crystal, case, functional, result
gaseous Cu(hfac)2(py), "hfac: hexafluoroacetylacetonato, py: pyridine", PBE0-D3(BJ), total dipole moment 7.14 D; HOMO energy level -7.39 eV; theoretical E_gap (HOMO-LUMO) 4.56 eV; zero-point correction 594.6 kJ mol⁻¹; S°(298 K) 841 J/(mol K); harmonic frequency of the mode with the highest IR intensity 1239 cm-1
gaseous Pd(C10H5F7NO)2 (C10H5F7NO has SMILES [O-]C(=Cc1ccccn1)C(F)(F)C(F)(F)C(F)(F)F), "from the crystal with space group P21/c, 2 formula units per primitive cell", rev-vdW-DF2, dipole moment magnitude 1.95 D; average Pd–O bond length 1.991 Å; average Pd–N bond length 2.050 Å